Calculated properties

Im-3m Ta(110) on Im-3m Li(110) / r²SCAN+rVV10 / separation work 2.04 J/m^2 / closest atomic contact across the interface 2.84 Å / ΔΦ (film relative to the substrate) 1.74 eV
cubic TbHg(100) deposited on hexagonal silicon nitride (10-10) / r²SCAN+rVV10 (remark: this method failed a lab check: work of separation) / separation work 3.23 J/m^2
cubic gallium phosphide (110) deposited on orthorhombic lanthanum gallate (001) / r²SCAN+rVV10 / separation work 1.47 J/m^2 / closest atomic contact across the interface 1.97 Å / interfacial dipole shift 1.60 eV
orthorhombic V₂MoO₈(010) deposited on layered perovskite Ca₃Ti₂O₇(100) / r²SCAN+rVV10 / separation work 2.16 J/m^2 / closest atomic contact across the interface 1.93 Å / interfacial dipole shift 4.47 eV
Pnma Co2Si(100) on I-42m Cu2ZnGeSe4(101) / r²SCAN+rVV10 (remark: this method failed a lab check: work of separation) / separation work 2.81 J/m^2
Fm-3m Pd(100) on C2/c Lu2SiO5(11-1) / r²SCAN+rVV10 (remark: this method failed a lab check: work of separation) / separation work 1.29 J/m^2
body-centered cubic vanadium(110) deposited on tetragonal praseodymium oxytelluride (103) / r²SCAN+rVV10 (remark: this method failed a lab check: work of separation) / separation work 2.07 J/m^2
cubic Pd₃Sn(110) deposited on monoclinic copper germanium selenide (010) / r²SCAN+rVV10 (remark: this method failed a lab check: work of separation) / separation work 1.81 J/m^2
Ti(0001) on TiC(001) (rock salt structure) / r²SCAN+rVV10 (remark: this method failed its lab check) / ideal work of separation (W_sep) 3.91 J/m^2 / W_adh (upper limit 2 × metal surface energy) 3.91 J/m^2 / equilibrium wetting angle θ_eq 51 °
calcium(111)/lanthanum hexaboride (111) interface / r²SCAN+rVV10 / ideal work of separation (W_sep) 1.54 J/m^2 / W_adh (upper limit 2 × metal surface energy) 1.12 J/m^2 / equilibrium wetting angle θ_eq 0 ° / interfacial distance 2.23 Å
orthorhombic calcium chloride (100) deposited on cubic cesium lead fluoride (100) / r²SCAN+rVV10 / separation work 0.12 J/m^2 / closest atomic contact across the interface 3.42 Å / interfacial dipole shift 0.53 eV
Pnma NiSi(111) on Cc Cu2SiS3(010) / r²SCAN+rVV10 (remark: this method failed a lab check: work of separation) / separation work 1.80 J/m^2
delafossite PtCoO₂(01-12) deposited on tetragonal molybdenum disilicide (101) / r²SCAN+rVV10 / separation work 2.61 J/m^2 / closest atomic contact across the interface 1.72 Å / ΔΦ (film relative to the substrate) -0.15 eV
iridium(001)/corundum-type gallium oxide (11−20) interface / r²SCAN+rVV10 (remark: this method failed a lab check: a work of adhesion's change between two substrates) / ideal work of separation (W_sep) 1.98 J/m^2 / W_adh (upper limit 2 × metal surface energy) 1.98 J/m^2 / equilibrium wetting angle θ_eq 116 °
tetragonal tin(101) deposited on cubic HoTl(110) / r²SCAN+rVV10 / separation work 1.64 J/m^2 / closest atomic contact across the interface 2.92 Å / ΔΦ (film relative to the substrate) 0.34 eV
Na(110) on C-ended Ti3AlC(001) (antiperovskite structure) / r²SCAN+rVV10 / ideal work of separation (W_sep) 1.15 J/m^2 / W_adh (upper limit 2 × metal surface energy) 0.53 J/m^2 / equilibrium wetting angle θ_eq 0 ° / interfacial distance 2.37 Å
cubic niobium monoxide (110) deposited on tetragonal zinc tin arsenide (110) / r²SCAN+rVV10 (remark: this method failed a lab check: work of separation) / separation work 2.14 J/m^2
Fd-3m MgCu2(111) on Cmc21 Ge2ON2(110) / r²SCAN+rVV10 (remark: this method failed a lab check: work of separation) / separation work 2.64 J/m^2
orthorhombic SrCaSi(001) deposited on α-GaF₃(0001) / r²SCAN+rVV10 / separation work 2.83 J/m^2 / closest atomic contact across the interface 2.27 Å / interfacial dipole shift -3.70 eV
P-62m Pd2Si(10-10) on Cmcm TiSi2(001) / r²SCAN+rVV10 / separation work 3.45 J/m^2 / closest atomic contact across the interface 2.28 Å / ΔΦ (film relative to the substrate) 0.09 eV
hexagonal tungsten mononitride (0001) deposited on trigonal MgO₂H₂(0001) / r²SCAN+rVV10 (remark: this method failed a lab check: work of separation) / separation work 0.57 J/m^2
tetragonal dicobalt boride (101) deposited on hexagonal zirconium(10-10) / r²SCAN+rVV10 / separation work 4.84 J/m^2 / closest atomic contact across the interface 2.35 Å / ΔΦ (film relative to the substrate) 0.59 eV
rhombohedral Zr₃O(0001) deposited on titanium disilicide (010) [Fddd] / r²SCAN+rVV10 / separation work 3.65 J/m^2 / closest atomic contact across the interface 2.59 Å / ΔΦ (film relative to the substrate) 0.04 eV
cubic ruthenium monosilicide (110) deposited on cubic zinc sulfide (110) / r²SCAN+rVV10 / separation work 1.18 J/m^2 / closest atomic contact across the interface 2.12 Å / interfacial dipole shift 0.33 eV
cubic zinc selenide (110) deposited on orthorhombic molybdenum trioxide (100) / r²SCAN+rVV10 / separation work 0.30 J/m^2 / closest atomic contact across the interface 2.14 Å / interfacial dipole shift -0.79 eV
B1 holmium arsenide (100) deposited on tetragonal tin(110) / r²SCAN+rVV10 / separation work 0.83 J/m^2 / closest atomic contact across the interface 3.02 Å / ΔΦ (film relative to the substrate) -0.56 eV
monoclinic Zn₃Mo₂O₉(001) deposited on rhombohedral NaTmS₂(0001) / r²SCAN+rVV10 / separation work 0.66 J/m^2 / closest atomic contact across the interface 2.28 Å / interfacial dipole shift 2.22 eV
high-temperature hexagonal barium aluminate (0001) deposited on palmierite-type barium orthovanadate (0001) / r²SCAN+rVV10 / separation work 1.36 J/m^2 / closest atomic contact across the interface 1.85 Å / interfacial dipole shift 2.19 eV
cubic lanthanum tristannide (110) deposited on cubic gallium phosphide (110) / r²SCAN+rVV10 (remark: this method failed a lab check: work of separation) / separation work 1.07 J/m^2
CuAu(101) on C(001) (diamond structure) / r²SCAN+rVV10 (remark: this method failed its lab check) / ideal work of separation (W_sep) 2.68 J/m^2 / W_adh (upper limit 2 × metal surface energy) 2.68 J/m^2 / equilibrium wetting angle θ_eq 25 °
P4/nmm PrOI(001) on Fm-3m NiO(100) / r²SCAN+rVV10 / separation work 0.42 J/m^2 / closest atomic contact across the interface 3.17 Å / interfacial dipole shift -0.52 eV
hexagonal ruthenium(0001) deposited on cubic potassium selenide (111) / r²SCAN+rVV10 (remark: this method failed a lab check: work of separation) / separation work 0.76 J/m^2